- Lu2CdN8O24 (I-4), start: r²SCAN: derived from DFT (r²SCAN) Eg (r2SCAN starting point of G0W0) 4.01 eV